Sc₂Ge₂O₇ (C2/c, no. 15)
functional: DFT (LDA)
average volume per atom: 12 Å^3/atom

Ba₂PdLi₃Ga₄ (P4̄m2, no. 115)
functional: r2SCAN+SOC
average volume per atom: 23 Å^3/atom